Simulation summary

| Formula | Space group | System | Functional | Density of states within about 0.4 eV of the Fermi level [states/eV per atom] |
|---|---|---|---|---|
| Pt₁₂AuSb₃ | P4/mmm, #123 | substitutional Zn impurity at the Pt site (site 1 of 5), 1 out of 24 | r²SCAN+rVV10 | 0.469 |